Relaxed structures from a DFT study of an N vacancy near the interface of Si3N4 on GaN(1-100)

They can include metastable forms and reference structures, such as a clean host or a free molecule. Learned potentials proposed many of the starting structures, and made any amorphous part.

A periodic cell (Ga80H18N149Si50, charge +3), relaxed in r2SCAN:
297
Lattice="12.7344 0 0 0 10.3688 0 -0.7444 -0.0573 24.4299" pbc="T T T"
H 7.739 9.909 0.002
Ga 4.712 2.338 0.547
Ga 10.966 2.433 0.544
Ga 7.808 2.569 0.498
N 1.446 9.606 0.593
Ga 1.499 2.474 0.71
N 4.595 4.401 0.689
N 1.376 4.522 0.673
N 10.872 4.452 0.715
N 7.706 4.6 0.705
N 10.863 9.689 0.684
N 4.767 9.636 0.849
Ga 1.322 7.7 0.94
Ga 4.558 7.7 0.91
Ga 10.863 7.726 0.928
Ga 7.745 7.719 0.993
N 7.798 9.646 0.985
N 9.366 1.945 1.546
Ga 12.551 10.323 1.539
N 3.12 1.886 1.638
N 12.568 1.907 1.557
N 6.289 1.954 1.618
Ga 2.956 5.108 1.682
Ga 9.33 5.125 1.749
Ga 12.486 5.115 1.688
Ga 3.056 10.299 1.673
Ga 6.25 0.015 1.825
Ga 9.382 0.006 1.757
Ga 6.191 5.115 1.802
N 6.111 7.043 1.818
N 2.947 7.06 1.752
N 12.463 7.08 1.804
N 9.317 7.061 1.867
N 12.547 9.694 3.41
Ga 3.041 2.526 3.499
Ga 6.207 2.538 3.509
Ga 9.362 2.54 3.473
Ga 12.543 2.523 3.46
N 2.986 4.482 3.489
N 9.331 4.48 3.541
N 12.521 4.476 3.495
N 2.996 9.669 3.483
N 6.159 4.478 3.569
Ga 2.965 7.715 3.601
Ga 6.142 7.733 3.638
Ga 12.504 7.736 3.613
N 6.185 9.687 3.599
N 9.377 9.696 3.553
Ga 9.337 7.736 3.656
N 1.413 1.907 4.379
N 4.614 1.905 4.432
N 7.79 1.909 4.427
N 10.959 1.907 4.393
Ga 1.38 5.121 4.442
Ga 1.389 10.324 4.4
Ga 10.982 10.327 4.437
Ga 4.556 5.133 4.481
Ga 7.758 5.138 4.502
Ga 10.937 5.125 4.47
N 1.372 7.077 4.474
N 4.546 7.082 4.5
N 7.733 7.086 4.516
N 10.931 7.079 4.515
Ga 4.572 10.326 4.47
Ga 7.787 10.332 4.492
N 1.386 9.682 6.23
Ga 1.397 2.54 6.261
Ga 7.768 2.548 6.296
Ga 10.95 2.537 6.275
Ga 4.588 2.551 6.295
N 1.389 4.491 6.268
N 4.565 4.5 6.296
N 7.742 4.494 6.308
N 10.927 4.486 6.29
Ga 1.374 7.725 6.314
Ga 4.555 7.735 6.339
Ga 7.735 7.733 6.35
Ga 10.924 7.723 6.345
N 4.556 9.687 6.28
N 7.766 9.684 6.291
N 10.966 9.679 6.261
N -0.187 1.9 7.193
N 2.984 1.915 7.193
N 6.174 1.923 7.22
N 9.363 1.905 7.2
Ga -0.207 5.121 7.21
Ga 2.974 5.139 7.224
Ga 6.154 5.144 7.243
Ga 9.331 5.128 7.238
N -0.213 7.074 7.215
N 2.96 7.091 7.221
N 6.142 7.096 7.245
N 9.323 7.079 7.237
Ga -0.184 10.316 7.199
Ga 2.959 10.33 7.19
Ga 6.163 10.338 7.18
Ga 9.368 10.321 7.183
Ga 2.987 2.572 9.045
N -0.208 4.474 9.037
Ga -0.24 7.715 9.044
Ga 2.956 7.746 9.05
N -0.178 9.669 9.028
N 2.963 9.699 9.015
N 6.156 9.712 8.983
N 9.349 9.668 8.986
Ga -0.188 2.524 9.058
Ga 9.353 2.541 9.06
Ga 6.171 2.581 9.081
N 2.988 4.519 9.061
N 6.15 4.522 9.071
N 9.297 4.488 9.067
Ga 9.29 7.716 9.076
Ga 6.139 7.76 9.081
Ga 4.57 0.024 9.875
Ga 10.912 5.088 9.948
N 10.893 7.039 9.935
N 1.355 7.083 9.941
Ga 7.762 10.343 9.878
Ga 10.938 10.281 9.913
N 1.422 1.9 9.995
N 7.769 1.936 10.004
N 10.953 1.866 9.973
N 4.56 1.982 10.013
Ga 1.38 5.125 9.962
Ga 7.714 5.149 10.046
Ga 4.58 5.168 10.02
N 4.538 7.118 9.981
N 7.699 7.098 10.037
Ga 1.399 10.316 9.996
N 7.756 9.681 11.646
N 4.612 9.776 11.649
Ga 1.291 7.739 11.738
N 10.941 9.585 11.694
Ga 1.454 2.524 11.832
Ga 10.969 2.457 11.824
N 10.89 4.399 11.751
N 1.402 4.468 11.785
Ga 10.822 7.646 11.752
Ga 4.485 7.82 11.776
Ga 7.797 2.597 11.862
Ga 4.568 2.672 11.87
N 7.653 4.55 11.911
N 4.604 4.62 11.89
Ga 7.645 7.761 11.89
N 1.428 9.694 11.859
Ga 6.224 0.055 12.541
N -0.309 6.971 12.625
Ga 9.355 10.15 12.623
N 6.172 1.973 12.652
Ga -0.244 4.974 12.683
N 2.847 7.11 12.703
Ga -0.236 10.248 12.748
Ga 3.134 -0.029 12.763
N 9.379 1.739 12.798
N -0.101 1.852 12.751
Ga 9.327 4.966 12.783
Ga 2.935 5.177 12.755
N 9.259 6.95 12.772
N 5.994 7.374 12.944
N 3.033 1.935 12.982
Ga 6.116 5.305 13.033
H 6.165 2.148 13.659
H 11.948 9.902 14.138
Si 2.658 7.999 14.214
N 3.831 9.182 14.159
N 8.957 9.223 14.226
N -0.347 4.056 14.324
Si -0.317 7.449 14.282
Si 5.447 8.571 14.347
Si -0.126 2.397 14.443
N 9.268 3.894 14.377
N 3.149 4.366 14.42
Si 9.266 7.565 14.438
N 6.358 9.989 14.378
Si 9.57 2.206 14.508
Si 2.906 2.676 14.629
N 1.045 8.474 14.613
N 6.001 5.016 15.011
N 10.867 7.531 14.959
N 11.156 1.798 15.141
Si 7.859 10.061 15.19
N 1.391 2.176 15.386
N 0.258 6.313 15.412
H 11.162 0.855 15.515
Si 4.452 4.448 15.521
N 8.406 6.348 15.513
N 8.561 1.253 15.642
N 2.855 7.157 15.683
N 4.264 2.677 15.816
Si 9.142 4.704 15.847
Si -0.406 4.851 15.799
N 5.571 7.598 15.763
H 10.928 7.315 15.945
Si 6.745 6.324 16.022
Si 1.254 7.461 16.073
H 7.298 3.53 16.41
N 10.745 4.867 16.508
N 7.669 9.085 16.572
Si 4.178 7.153 16.665
H 6.699 8.805 16.688
N 2.224 0.156 16.889
N 8.196 3.593 16.896
H 1.56 4.882 17.04
N 4.228 5.406 17.001
Si 1.606 1.801 17.106
N 0.621 4.515 17.162
Si 8.61 1.916 17.288
Si 4.403 2.263 17.464
N 0.787 8.051 17.563
H 9.884 9.808 17.625
Si 1.015 9.754 17.808
N 12.025 9.978 17.933
N 4.768 0.632 18.042
N 6.572 6.289 17.951
Si 8.503 9.506 17.966
Si 10.829 5.373 18.101
N 3.841 8.157 18.056
Si 3.419 9.886 18.076
N 0.212 2.028 18.241
N 2.837 2.566 18.152
N 10.067 2.15 18.277
N 5.535 3.325 18.323
Si 5.322 5.135 18.252
N 10.888 7.066 18.301
N 7.714 0.704 18.352
Si 12.065 8.245 18.447
Si 0.305 3.724 18.613
Si 11.469 1.085 18.674
H 2.315 6.279 18.823
Si 6.183 0.303 19.048
N 9.305 5.164 18.977
N 8.436 8.118 19.001
N 11.556 4.25 19.236
N 2.059 9.894 19.225
Si 6.842 7.54 19.297
Si 9.931 3.551 19.391
Si 9.523 6.877 19.372
Si 3.404 7.079 19.363
N 6.02 9.036 19.491
Si 2.752 3.011 19.837
N 1.529 4.287 19.78
N 4.7 5.936 19.764
H 7.375 4.403 19.903
Si 5.627 2.795 19.968
N -0.168 8.395 20.073
H 5.272 8.97 20.178
N 11.08 0.54 20.364
H 1.94 0.965 20.415
N 5.915 1.234 20.535
Si 1.459 8.943 20.48
N 4.224 3.516 20.654
N 6.804 3.979 20.65
N 2.847 7.89 20.78
N 2.086 1.858 20.878
N 9.42 2.871 20.935
H -0.595 3.238 20.872
Si 5.209 4.907 21.048
N 9.944 6.891 21.005
N 6.871 7.139 21.036
Si 1.443 5.055 21.245
H 10.642 6.168 21.192
Si 11.88 9.563 21.157
H 7.594 6.453 21.257
Si 10.627 1.755 21.579
N -0.6 2.586 21.656
N 0.725 9.813 21.795
Si 8.022 3.259 21.917
Si 1.047 2.317 22.136
N 1.26 6.411 22.223
Si 5.867 1.032 22.325
Si 2.612 7.551 22.448
Si 9.81 7.849 22.38
Si 6.939 8.278 22.449
H 11.674 3.911 22.472
N 1.478 3.984 22.542
N 10.99 9.093 22.514
N 8.52 9.029 22.642
N 5.455 4.877 22.742
N 5.738 9.589 22.658
N 8.442 4.654 22.846
N 7.098 2.141 22.912
N 11.571 4.876 22.858
N 2.71 9.165 23.127
N 10.133 1.342 23.197
N 4.443 1.26 23.353
Si 9.84 10.037 23.391
Si 1.241 10.103 23.384
Si 0.446 5.192 23.466
Si 4.208 9.932 23.549
N 1.107 1.421 23.562
Si 10.022 5.175 23.564
Si 7.002 5.368 23.573
N 3.582 6.739 23.579
Si 4.113 5.191 23.696
N 9.935 6.832 23.714
N 6.858 7.048 23.665
H 0.211 6.721 24.072

A periodic cell (Ga80H18N149Si50, charge +3), relaxed in r2SCAN:
297
Lattice="12.7344 0 0 0 10.3688 0 -0.7444 -0.0573 24.4299" pbc="T T T"
Ga 4.649 2.333 0.508
Ga 10.9 2.462 0.494
Ga 7.741 2.58 0.486
N 1.323 4.562 0.542
Ga 1.426 2.52 0.623
N 1.39 9.657 0.555
N 10.807 9.733 0.643
N 4.528 4.398 0.666
N 10.804 4.475 0.694
N 7.649 4.609 0.693
N 4.702 9.632 0.816
Ga 1.268 7.727 0.859
Ga 4.471 7.698 0.867
Ga 10.806 7.758 0.906
Ga 7.683 7.726 0.981
N 7.743 9.654 0.966
N 12.505 1.941 1.511
N 9.309 1.963 1.519
Ga 12.503 10.357 1.501
N 3.042 1.898 1.578
N 6.222 1.955 1.594
Ga 2.871 5.127 1.621
Ga 12.449 5.141 1.615
Ga 2.989 10.309 1.636
Ga 9.328 0.023 1.73
Ga 9.276 5.143 1.736
N 2.872 7.08 1.734
Ga 6.184 0.013 1.793
Ga 6.124 5.12 1.778
N 6.037 7.049 1.786
N 12.416 7.108 1.761
N 9.262 7.081 1.854
Ga 2.987 2.537 3.449
Ga 12.496 2.545 3.416
Ga 9.319 2.552 3.448
N 2.933 4.495 3.444
N 12.483 4.5 3.443
N 12.502 9.712 3.38
Ga 6.158 2.544 3.483
N 6.114 4.486 3.55
N 9.288 4.493 3.528
N 2.95 9.684 3.458
N 9.335 9.711 3.531
Ga 2.913 7.726 3.572
Ga 6.088 7.739 3.611
Ga 12.465 7.75 3.572
Ga 9.293 7.75 3.64
N 6.139 9.694 3.576
N 1.364 1.922 4.351
N 4.559 1.915 4.404
N 7.746 1.919 4.408
N 10.919 1.923 4.372
Ga 1.335 5.133 4.411
Ga 10.903 5.138 4.44
Ga 1.344 10.337 4.373
Ga 4.526 10.334 4.445
Ga 10.944 10.341 4.412
Ga 4.505 5.139 4.452
Ga 7.714 5.146 4.485
N 1.323 7.09 4.458
N 4.496 7.09 4.484
N 7.685 7.096 4.5
N 10.893 7.093 4.496
Ga 7.744 10.339 4.468
Ga 1.363 2.547 6.234
N 1.355 4.501 6.249
N 1.355 9.691 6.212
N 10.937 9.688 6.244
Ga 10.92 2.545 6.254
Ga 4.554 2.556 6.269
Ga 7.739 2.553 6.278
N 4.536 4.507 6.279
N 7.717 4.501 6.298
N 10.901 4.497 6.273
Ga 1.34 7.731 6.295
Ga 4.525 7.739 6.322
Ga 7.705 7.738 6.334
Ga 10.896 7.73 6.326
N 4.53 9.694 6.264
N 7.739 9.691 6.274
N -0.217 1.908 7.184
N 2.952 1.921 7.175
N 6.144 1.928 7.207
N 9.335 1.912 7.194
Ga 2.944 5.144 7.206
Ga 6.129 5.147 7.232
Ga 9.308 5.132 7.23
Ga 12.497 5.125 7.203
N 2.929 7.096 7.21
N 6.115 7.1 7.239
N 9.295 7.085 7.232
N 12.489 7.081 7.213
Ga -0.212 10.322 7.185
Ga 2.931 10.334 7.171
Ga 6.138 10.341 7.166
Ga 9.342 10.326 7.169
Ga 2.971 2.572 9.026
N -0.233 4.478 9.044
N 2.973 4.521 9.05
Ga -0.259 7.715 9.042
Ga 2.94 7.745 9.037
N -0.196 9.672 9.022
N 2.951 9.7 9.002
N 6.152 9.713 8.978
N 9.337 9.67 8.98
Ga -0.207 2.526 9.051
Ga 9.338 2.543 9.054
Ga 6.16 2.58 9.068
N 6.149 4.525 9.074
N 9.287 4.491 9.072
Ga 9.277 7.717 9.073
Ga 6.129 7.758 9.075
Ga 4.56 0.021 9.862
N 1.339 7.081 9.937
Ga 7.755 10.34 9.881
Ga 10.925 10.282 9.91
N 1.408 1.899 9.984
N 7.758 1.937 10.013
N 10.935 1.871 9.985
N 4.547 1.98 9.997
Ga 1.367 5.123 9.958
Ga 10.891 5.088 9.974
Ga 4.57 5.168 10.007
N 10.874 7.041 9.954
N 4.526 7.117 9.973
Ga 1.389 10.314 9.983
Ga 7.713 5.145 10.064
N 7.691 7.097 10.053
N 4.621 9.767 11.637
Ga 1.293 7.73 11.735
N 10.934 9.59 11.699
N 7.772 9.685 11.662
Ga 1.456 2.515 11.821
Ga 10.969 2.459 11.836
Ga 4.57 2.666 11.85
N 10.869 4.402 11.801
N 1.401 4.462 11.789
Ga 10.818 7.646 11.772
Ga 4.491 7.812 11.768
Ga 7.793 2.594 11.871
N 4.615 4.615 11.88
Ga 7.654 7.758 11.904
N 1.434 9.685 11.85
N 7.677 4.545 11.959
Ga 6.223 0.049 12.539
N -0.309 6.963 12.636
Ga 9.365 10.171 12.642
N -0.097 1.841 12.747
N 6.168 1.966 12.652
Ga -0.238 4.962 12.703
N 2.856 7.098 12.692
Ga -0.226 10.237 12.741
Ga 2.947 5.164 12.751
N 9.257 6.947 12.838
Ga 3.145 10.327 12.754
N 9.378 1.779 12.858
Ga 9.325 4.958 12.881
N 6.002 7.361 12.946
N 3.048 1.923 12.958
Ga 6.122 5.294 13.036
H 6.149 2.148 13.658
N 3.864 9.163 14.149
H 11.965 9.866 14.128
Si 2.684 7.986 14.203
N -0.338 4.033 14.345
Si -0.286 7.433 14.292
N 9.021 9.25 14.267
Si -0.091 2.369 14.444
N 3.196 4.343 14.409
Si 5.475 8.541 14.35
N 6.386 9.965 14.371
Si 9.311 7.586 14.491
Si 9.617 2.206 14.574
Si 2.94 2.649 14.611
N 9.331 3.91 14.589
N 1.074 8.463 14.603
N 6.059 4.989 15.019
N 10.907 7.499 15.005
N 11.198 1.758 15.156
Si 7.871 10.056 15.195
N 1.433 2.121 15.346
N 0.309 6.3 15.414
H 11.216 0.813 15.526
Si 4.501 4.417 15.515
N 8.566 1.269 15.676
N 8.5 6.345 15.658
N 2.893 7.148 15.671
N 4.301 2.651 15.802
Si -0.245 4.804 15.832
N 5.62 7.563 15.772
Si 9.379 4.801 16.013
H 10.982 7.319 16
Si 6.785 6.271 16.055
Si 1.294 7.462 16.069
N 7.684 9.064 16.558
N 10.981 4.814 16.744
Si 4.206 7.138 16.663
H 6.715 8.781 16.68
H 1.852 4.848 16.818
N 2.293 0.162 16.851
N 0.962 4.389 16.995
N 4.246 5.386 16.985
Si 1.664 1.831 17.103
Si 8.694 1.713 17.347
Si 4.46 2.21 17.447
N 8.365 3.47 17.495
H 7.374 3.703 17.524
N 0.801 8.078 17.53
H 9.93 9.716 17.588
Si 1.081 9.771 17.759
N 12.108 10.059 17.89
N 4.865 0.58 18.003
N 6.605 6.193 17.99
N 3.878 8.142 18.05
Si 8.552 9.401 17.952
Si 3.471 9.878 18.058
N 10.192 2.101 18.243
N 2.932 2.464 18.178
N 0.269 2.166 18.25
N 5.577 3.307 18.311
Si 5.278 5.109 18.279
Si 11.155 5.447 18.347
N 10.907 7.154 18.269
N 7.805 0.589 18.397
Si 12.086 8.329 18.415
Si 0.68 3.866 18.572
Si 11.596 1.143 18.693
H 2.272 6.351 18.734
N 8.437 8.043 18.979
Si 6.235 0.239 19.057
Si 9.379 3.439 19.068
N 9.611 5.149 19.086
N 2.099 9.904 19.191
Si 6.854 7.485 19.321
Si 9.597 6.894 19.372
Si 3.368 7.069 19.355
N -0.405 4.881 19.48
N 6.038 8.981 19.493
N 1.934 4.35 19.664
N 4.639 5.878 19.767
Si 2.838 2.955 19.884
Si 5.68 2.76 19.958
H 7.319 4.537 19.995
N -0.165 8.434 20.033
H 5.263 8.916 20.149
N 11.028 0.493 20.298
H 1.872 0.971 20.384
Si 1.457 8.979 20.45
N 5.984 1.196 20.512
N 9.162 2.779 20.735
H 11.925 3.326 20.719
N 4.298 3.376 20.712
N 6.754 4.013 20.666
N 1.976 1.867 20.839
Si 0.956 5.117 20.831
N 2.821 7.901 20.754
N 9.948 6.929 21.009
N 6.87 7.11 21.042
Si 5.132 4.847 21.059
Si 11.849 9.568 21.131
H 10.588 6.166 21.249
H 7.58 6.423 21.295
Si 10.46 1.75 21.419
N 11.928 2.621 21.46
N 0.689 9.853 21.744
Si 7.939 3.241 21.903
Si 0.848 2.374 22.002
N 1.073 6.426 22.037
N 1.179 4.052 22.242
Si 5.814 1.012 22.315
H 11.504 3.947 22.37
Si 2.437 7.498 22.382
Si 9.773 7.882 22.376
Si 6.898 8.277 22.435
N 10.951 9.128 22.499
N 8.469 9.05 22.611
N 5.681 9.573 22.633
N 5.378 4.908 22.745
N 8.372 4.646 22.82
N 11.427 4.894 22.796
N 7.009 2.15 22.913
N 10.011 1.392 23.089
N 2.622 9.145 23.097
N 4.372 1.235 23.317
Si 0.356 5.21 23.271
Si 9.779 10.082 23.344
Si 1.181 10.158 23.334
N 0.95 1.488 23.457
Si 9.928 5.196 23.547
N 3.387 6.698 23.548
Si 4.126 9.903 23.506
Si 6.932 5.37 23.559
Si 4.019 5.196 23.675
N 9.85 6.855 23.703
N 6.803 7.053 23.654
H 0.218 6.8 23.975
H 6.941 9.854 24.412

A periodic cell (Ga80H18N149Si50, charge +3), relaxed in r2SCAN:
297
Lattice="12.7344 0 0 0 10.3688 0 -0.7444 -0.0573 24.4299" pbc="T T T"
Ga 4.694 2.354 0.522
Ga 10.958 2.425 0.541
Ga 7.797 2.548 0.462
N 4.559 4.408 0.644
N 1.432 9.591 0.614
Ga 1.485 2.495 0.71
N 10.844 4.436 0.715
N 1.33 4.541 0.673
N 7.657 4.57 0.656
N 10.85 9.671 0.682
Ga 1.292 7.672 0.916
Ga 4.548 7.696 0.911
Ga 7.717 7.678 0.946
Ga 10.841 7.706 0.923
N 4.752 9.637 0.856
N 7.78 9.614 0.973
N 9.352 1.924 1.538
Ga 12.54 10.313 1.533
N 3.108 1.886 1.638
N 6.274 1.941 1.6
N 12.557 1.897 1.563
Ga 2.932 5.103 1.648
Ga 6.143 5.096 1.746
Ga 9.283 5.102 1.708
Ga 12.459 5.109 1.673
Ga 3.043 10.299 1.668
Ga 9.362 10.353 1.74
Ga 6.24 0.004 1.814
N 6.1 7.028 1.816
N 2.923 7.056 1.751
N 12.433 7.072 1.814
N 9.284 7.04 1.851
Ga 9.347 2.527 3.448
Ga 12.529 2.516 3.449
N 12.533 9.686 3.416
Ga 3.031 2.523 3.485
Ga 6.195 2.53 3.48
N 2.97 4.477 3.476
N 6.14 4.47 3.538
N 9.308 4.467 3.519
N 12.501 4.468 3.494
N 2.985 9.663 3.487
N 9.363 9.681 3.547
Ga 2.947 7.706 3.582
Ga 6.132 7.719 3.617
Ga 9.315 7.719 3.632
Ga 12.486 7.728 3.604
N 6.175 9.675 3.596
N 1.402 1.901 4.38
N 4.605 1.897 4.427
N 7.776 1.898 4.419
N 10.943 1.897 4.391
Ga 1.365 5.113 4.421
Ga 10.914 5.114 4.444
Ga 1.378 10.318 4.389
Ga 10.968 10.317 4.422
Ga 4.543 5.124 4.453
Ga 7.736 5.123 4.47
N 1.355 7.069 4.474
N 4.532 7.074 4.493
N 7.718 7.072 4.514
N 10.909 7.068 4.511
Ga 4.563 10.317 4.456
Ga 7.776 10.32 4.477
Ga 1.389 2.534 6.245
N 1.378 9.675 6.232
Ga 4.581 2.542 6.275
Ga 7.759 2.538 6.275
Ga 10.939 2.529 6.257
N 1.38 4.485 6.263
N 4.557 4.492 6.284
N 7.732 4.484 6.294
N 10.915 4.479 6.282
Ga 1.364 7.717 6.299
Ga 4.546 7.726 6.319
Ga 7.726 7.722 6.332
Ga 10.911 7.713 6.327
N 4.551 9.679 6.279
N 7.76 9.674 6.289
N 10.957 9.67 6.259
N -0.196 1.894 7.191
N 2.978 1.909 7.19
N 6.167 1.913 7.217
N 9.353 1.897 7.199
Ga -0.217 5.113 7.19
Ga 2.967 5.131 7.204
Ga 6.146 5.133 7.221
Ga 9.32 5.116 7.218
N 2.952 7.083 7.217
N 6.134 7.087 7.241
N 9.313 7.069 7.236
N 12.51 7.068 7.214
Ga -0.192 10.311 7.185
Ga 2.954 10.324 7.174
Ga 6.157 10.328 7.167
Ga 9.362 10.313 7.169
Ga -0.19 2.522 9.043
Ga 9.349 2.533 9.045
Ga 2.986 2.567 9.029
N -0.212 4.472 9.033
Ga -0.243 7.711 9.03
Ga 2.952 7.739 9.032
N -0.181 9.666 9.031
N 2.962 9.693 9.012
N 6.158 9.702 8.986
N 9.352 9.659 8.986
Ga 6.167 2.57 9.064
N 2.986 4.514 9.055
N 6.149 4.512 9.063
N 9.296 4.48 9.064
Ga 6.134 7.748 9.062
Ga 9.289 7.707 9.057
Ga 4.566 0.017 9.859
Ga 1.379 5.122 9.948
Ga 10.91 5.083 9.937
N 10.887 7.036 9.936
N 1.35 7.081 9.94
Ga 7.767 10.332 9.861
Ga 10.939 10.28 9.902
N 1.42 1.901 9.992
N 7.766 1.923 10.007
N 10.95 1.863 9.975
N 4.558 1.973 10.012
Ga 7.711 5.132 10.029
Ga 4.579 5.156 10.004
N 4.535 7.108 9.974
N 7.699 7.084 10.035
Ga 1.401 10.318 9.98
N 7.769 9.662 11.648
N 4.614 9.763 11.643
Ga 10.822 7.649 11.737
Ga 1.298 7.744 11.724
N 10.944 9.588 11.706
Ga 1.463 2.534 11.82
Ga 10.978 2.463 11.812
N 10.898 4.405 11.756
N 1.406 4.48 11.783
Ga 4.481 7.806 11.755
Ga 7.793 2.586 11.852
Ga 4.566 2.664 11.86
N 7.655 4.537 11.908
N 4.611 4.612 11.885
Ga 7.64 7.733 11.865
N 1.435 9.697 11.856
Ga 6.223 0.045 12.499
N -0.322 6.985 12.63
Ga 9.361 10.165 12.6
N 6.172 1.954 12.658
Ga -0.234 4.982 12.688
N 2.849 7.115 12.704
Ga -0.218 10.283 12.732
N 9.383 1.736 12.81
N -0.096 1.883 12.75
Ga 9.328 4.937 12.775
Ga 2.945 5.172 12.752
N 9.271 6.929 12.796
Ga 3.139 10.336 12.758
N 5.998 7.352 12.933
N 3.039 1.928 12.979
Ga 6.119 5.271 13.037
H 6.161 2.142 13.663
H 11.998 9.968 14.139
Si -0.317 7.541 14.248
Si 2.669 7.995 14.219
N 3.87 9.166 14.163
N 8.89 9.19 14.226
N -0.293 4.093 14.349
Si 5.462 8.489 14.323
N 6.442 9.895 14.322
Si -0.099 2.421 14.448
N 9.28 3.894 14.385
N 3.165 4.363 14.414
Si 9.592 2.211 14.517
Si 9.23 7.496 14.45
Si 2.921 2.674 14.632
N 1.062 8.495 14.607
N 10.848 7.827 14.93
N 6.02 4.995 15.01
N 11.177 1.826 15.14
Si 7.86 10.091 15.259
N 1.401 2.18 15.379
N 0.114 6.4 15.426
Si 4.467 4.431 15.527
N 8.406 6.341 15.534
H 11.202 0.92 15.593
N 8.601 1.243 15.667
N 2.817 7.117 15.674
N 4.284 2.666 15.805
Si -0.405 4.869 15.839
N 5.562 7.572 15.762
Si 9.157 4.686 15.872
H 10.911 8.082 15.913
Si 6.727 6.289 16.064
Si 1.225 7.482 16.08
H 7.291 3.515 16.438
N 10.748 4.865 16.516
N 7.649 9.116 16.612
Si 4.154 7.121 16.671
H 6.702 8.751 16.69
N 2.203 0.13 16.867
N 8.205 3.574 16.891
N 4.236 5.388 16.991
Si 1.6 1.778 17.102
H 1.592 4.9 17.053
N 0.637 4.584 17.204
Si 8.635 1.918 17.353
Si 4.418 2.265 17.47
N 0.762 8.057 17.557
H 9.869 9.82 17.633
Si 1.013 9.753 17.831
N 6.557 6.277 17.95
N 12.018 9.986 17.932
N 4.771 0.623 18.007
N 3.814 8.137 18.036
Si 8.498 9.515 18.018
N 2.83 2.528 18.107
Si 10.845 5.383 18.116
Si 3.414 9.879 18.063
N 0.228 2.053 18.24
N 10.089 2.156 18.302
N 5.552 3.331 18.311
Si 5.304 5.117 18.294
N 10.874 7.079 18.298
N 7.715 0.72 18.365
Si 12.058 8.245 18.474
Si 11.504 1.097 18.704
Si 0.367 3.76 18.684
H 2.204 6.313 18.852
N 9.321 5.152 18.968
N 8.435 8.104 18.989
Si 6.159 0.323 19.058
N 11.586 4.272 19.231
N 2.072 9.881 19.213
Si 6.831 7.546 19.287
Si 9.983 3.563 19.441
Si 9.515 6.861 19.395
Si 3.339 7.082 19.365
N 6.012 9.044 19.429
N 4.607 5.896 19.727
Si 2.719 2.86 19.806
N 1.57 4.161 19.906
H 7.528 4.335 19.893
Si 5.747 2.846 19.994
N -0.152 8.403 20.076
H 5.312 8.962 20.165
N 11.116 0.537 20.381
N 5.893 1.217 20.531
N 4.209 3.344 20.543
Si 1.472 8.973 20.505
N 7.03 3.779 20.587
N 2.839 7.901 20.8
H -0.524 3.328 20.933
N 2.141 1.762 20.974
N 9.551 2.882 20.984
N 9.974 6.888 21.003
N 6.827 7.209 20.991
Si 4.387 4.921 21.147
H 6.944 6.239 21.248
H 10.707 6.198 21.192
Si 11.88 9.539 21.174
H 2.819 1.088 21.306
Si 1.952 5.012 21.399
Si 10.709 1.759 21.604
N -0.516 2.58 21.623
N 0.705 9.785 21.83
Si 8.066 3.216 21.877
Si 1.085 2.339 22.195
Si 5.879 1.014 22.313
N 1.288 6.362 22.276
H 11.645 3.931 22.443
Si 9.777 7.823 22.382
Si 6.916 8.254 22.433
Si 2.596 7.54 22.485
N 10.962 9.069 22.505
N 5.375 4.835 22.629
N 8.498 9.012 22.649
N 1.505 3.952 22.667
N 5.731 9.58 22.664
N 8.43 4.612 22.843
N 7.132 2.091 22.902
N 11.535 4.87 22.852
N 2.702 9.183 23.126
N 10.188 1.323 23.207
N 4.43 1.257 23.329
Si 0.434 5.194 23.407
Si 9.833 10.024 23.388
Si 1.224 10.086 23.412
Si 6.933 5.299 23.485
N 1.098 1.399 23.588
Si 9.985 5.149 23.552
Si 4.026 5.186 23.603
N 3.626 6.795 23.617
N 6.825 6.993 23.616
Si 4.205 9.925 23.553
N 9.906 6.811 23.716
H 0.13 6.764 24.047
H 6.977 9.834 24.423
